First-principles data

According to transition-state theory on HSE06-D3(BJ)//r²SCAN+rVV10, the reaction [C2H3O2]* + Mo(PhEt)2 → [C2H3O2]Mo(PhEt)* + PhEt (Mo(PhEt)2 = bis(ethylbenzene)molybdenum) at a full inhibitor layer of acetic acid (bound by AcOH + NH2* → C2H3O2* + NH3; 4.3 per nm²) on a-Si3N4 with an areal density of 4.3 per nm² for NH2 and 4.3 per nm² for NH (lateral cell area 1.16 nm², under 10 Pa of gas) (remark: not checked against measurements; crowded by its periodic images; from a constrained structure, not a true saddle; its edge-sharing tetrahedra may be unusually reactive; one patch of a glass that a learned potential made; the slab has a lower form; the top may be a constrained point on the way into the layer; with estimated vibrations) has a log10 of the net rate per site in s⁻¹, ignoring competing reactions (150 °C) of -24.2, a log10 of the net rate per site in s⁻¹, ignoring competing reactions (250 °C) of -20.1 and a log10 of the net rate per site in s⁻¹, ignoring competing reactions (350 °C) of -17.4.
According to transition-state theory on optB88-vdW//r²SCAN+rVV10, the reaction C4H10O3P* + H* → BuPO3H2 at a full inhibitor layer of butylphosphonic acid (bound by BuPO3H2 + OH* → PC4H10O3* + H2O; 3.3 per nm²) on a-HfO2 slab with 6.7 surface OH per nm² (1.19 nm² surface unit cell) (remark: r2SCAN+rVV10 missed its lab check on layers' densities and losses; an unconfirmed saddle; one patch of a glass that a learned potential made; other bonds change too; the loss may only thin the layer; with estimated vibrations) has a log10 of the net rate per site in s⁻¹, ignoring competing reactions (150 °C) of -24.6, a log10 of the net rate per site in s⁻¹, ignoring competing reactions (250 °C) of -15.8, a log10 of the net rate per site in s⁻¹, ignoring competing reactions (350 °C) of -9.9 and a log10 of the net rate per site in s⁻¹, ignoring competing reactions (450 °C) of -5.7.
At the transition-state theory on r²SCAN+rVV10 level, the reaction [C4H9S]* + Mo(CO)6 → [C4H9S]Mo(CO)5* + CO at a full inhibitor layer of butanethiol (bound by BuSH → C4H9S* + ½ H2; 5.9 per nm²) on clean Mo(110) surface (lateral cell area 1.54 nm², under 10 Pa of gas) (remark: not checked against measurements; a structure isn't fully relaxed; from a constrained structure, not a true saddle; the final products' energy is unknown; with estimated vibrations) shows a log10 of the net rate per site in s⁻¹, ignoring competing reactions (150 °C) of -55.6, a log10 of the net rate per site in s⁻¹, ignoring competing reactions (250 °C) of -45.4 and a log10 of the net rate per site in s⁻¹, ignoring competing reactions (350 °C) of -38.4.
According to transition-state theory on rev-vdW-DF2//r²SCAN+rVV10, the reaction [C2H5S]* + HfCl4 → Cl* + [C2H5S]HfCl3 at a full inhibitor layer of ethanethiol (bound by EtSH → C2H5S* + ½ H2; 6.1 per nm²) on clean W(110) surface (lateral cell area 1.48 nm², under 10 Pa of gas) (remark: not checked against measurements; from a constrained structure, not a true saddle; the separated products may be too high; the top may be a constrained point on the way into the layer; with estimated vibrations) has a log10 of the net rate per site in s⁻¹, ignoring competing reactions (150 °C) of -24.3, a log10 of the net rate per site in s⁻¹, ignoring competing reactions (250 °C) of -19.9 and a log10 of the net rate per site in s⁻¹, ignoring competing reactions (350 °C) of -16.9.
At the transition-state theory on rev-vdW-DF2//r²SCAN+rVV10 level, the reaction Hf(MeCp)2Me2 → Hf(MeCp)2Me* + Me* (Hf(MeCp)2Me2 = dimethylbis(methylcyclopentadienyl)hafnium) on a-Al2O3 slab with 7.2 surface OH per nm² (lateral cell area 2.22 nm², under 10 Pa of gas) (remark: this method missed its lab check on sticking probabilities; a lower path may exist; includes a surface proton's move; one patch of a glass that a learned potential made; the product can fall back, so it assumes a further step that takes 1 s; the slab has a lower form; with estimated vibrations) shows a log10 of the net rate per site in s⁻¹, ignoring competing reactions (150 °C) of -13.7, a log10 of the net rate per site in s⁻¹, ignoring competing reactions (250 °C) of -14.2, a log10 of the net rate per site in s⁻¹, ignoring competing reactions (350 °C) of -14.5 and a log10 of the net rate per site in s⁻¹, ignoring competing reactions (450 °C) of -14.7.
According to transition-state theory on optB88-vdW//r²SCAN+rVV10, the reaction [C4H9O3P]H* + MoOCl4 → [C4H9O3P]MoOCl3* + HCl at a full inhibitor layer of butylphosphonic acid (bound by BuPO3H2 + OH* → PC4H10O3* + H2O; 3.4 per nm²), less one molecule per cell, on a-SiO2 slab with 4.1 surface OH per nm² (lateral cell area 1.45 nm², under 10 Pa of gas) (remark: not checked against measurements; a chelated product may be lower; from a constrained structure, not a true saddle; one patch of a glass that a learned potential made; the products lie above the transition state; the slab has a lower form; with estimated vibrations) has a log10 of the net rate per site in s⁻¹, ignoring competing reactions (250 °C) of -3.7, a log10 of the net rate per site in s⁻¹, ignoring competing reactions (400 °C) of -1.0 and a log10 of the net rate per site in s⁻¹, ignoring competing reactions (550 °C) of -0.3.
At the transition-state theory on optB88-vdW//r²SCAN+rVV10 level, the reaction [C4H9N]H* + Hf(NMe2)4 → [C4H9N]Hf(NMe2)3* + HNMe2 (Hf(NMe2)4 = tetrakis(dimethylamido)hafnium) at a full inhibitor layer of butylamine (bound by BuNH2 → C4H10N* + ½ H2; 2.5 per nm²) on clean Ru(0001) surface (lateral cell area 1.57 nm², under 10 Pa of gas) (remark: not checked against measurements; an unconfirmed saddle; the separated products may be too high; with estimated vibrations) shows a log10 of the net rate per site in s⁻¹, ignoring competing reactions (150 °C) of -4.2, a log10 of the net rate per site in s⁻¹, ignoring competing reactions (250 °C) of -4.7 and a log10 of the net rate per site in s⁻¹, ignoring competing reactions (350 °C) of -5.0.
At the transition-state theory on rev-vdW-DF2//r²SCAN+rVV10 level, the reaction [C3H7Cl2Si]* + HfCp(NMe2)3 → NMe2* + [C3H7Cl2Si]Hf(C5H5)(NMe2)2* (HfCp(NMe2)3 = (cyclopentadienyl)tris(dimethylamido)hafnium) at a full inhibitor layer of trichloro(propyl)silane (bound by Si(nPr)Cl3 → SiC3H7Cl2* + Cl*; 2.0 per nm²) on clean Cu(111) surface (lateral cell area 1.48 nm², under 10 Pa of gas) (remark: not checked against measurements; a product has no bond to the surface, and might desorb; an unconfirmed saddle; other bonds change too; the product can fall back, so it assumes a further step that takes 1 s; with estimated vibrations) shows a log10 of the net rate per site in s⁻¹, ignoring competing reactions (150 °C) of -13.1, a log10 of the net rate per site in s⁻¹, ignoring competing reactions (250 °C) of -11.3 and a log10 of the net rate per site in s⁻¹, ignoring competing reactions (350 °C) of -11.5.